First-principles data

Crystal; Space group; Case; Functional; Result
cobalt nickel ruthenium silicide (Co₂NiRuSi₈); Pmm2; -; r²SCAN; density of states within about 0.4 eV of the Fermi level 0.319 states/eV per atom
TaNbCN; P3m1; O substituting for N, 25% O; GGA-PBEsol; density of states within about 0.4 eV of the Fermi level 0.436 states/eV per atom
hafnium tantalum tungsten carbide (Hf₂TaW₂C₅); C2/m; -; GGA-PBEsol; density of states within about 0.4 eV of the Fermi level 0.294 states/eV per atom
scandium ruthenium phosphide (ScRuP); P6̄2m; point defect V_Sc⁰, 27-site supercell; GGA-PBE; density of states within about 0.4 eV of the Fermi level 0.357 states/eV per atom
Ta2W3N5; P-6m2; C substituting for N (next to 6 Ta), 6.67% C; GGA-PBE; density of states within about 0.4 eV of the Fermi level 0.373 states/eV per atom
NbSi₃C₄; P3m1; -; GGA-PBE; density of states within about 0.4 eV of the Fermi level 0.256 states/eV per atom
hafnium tantalum carbide (HfTa₄C₅); R3̄m; point defect V_Hf⁰, 40-site supercell; GGA-PBEsol; density of states within about 0.4 eV of the Fermi level 0.286 states/eV per atom
Ir-Co-Al compound IrCoAl₄; P4/mmm; point defect V_Ir⁰, 24-site supercell; r²SCAN; density of states within about 0.4 eV of the Fermi level 0.389 states/eV per atom
BaSr3; Fm-3m; -; r²SCAN; "density of states within about 0.4 eV of the Fermi level 1.416 states/eV per atom; shear modulus (Hill average) 6.00 GPa; Young's modulus (Hill average) 15.22 GPa; energy of mixing from Ba and Sr in the Im-3m structure -0.445 meV/atom; Poisson's ratio (Hill average) 0.269"
Ta-Re compound TaRe; Cmmm; point defect Ag_Re, on 1 of 16 sublattice sites; r²SCAN; density of states within about 0.4 eV of the Fermi level 0.504 states/eV per atom
V5Si3; P63/mcm; -; GGA-PBE; "density of states within about 0.4 eV of the Fermi level 0.951 states/eV per atom; spin polarisation near the Fermi level 1.13 %; largest spin moment on one atom 0.250 μB"
Ta-Mo-Co compound TaMoCo₄; F4̄3m; point defect Mn_Ta, on 1 of 4 sublattice sites; GGA-PBEsol; "density of states within about 0.4 eV of the Fermi level 1.537 states/eV per atom; spin polarisation near the Fermi level -4.81 %; net spin moment of the cell 2.856 μB; largest spin moment on one atom 1.955 μB"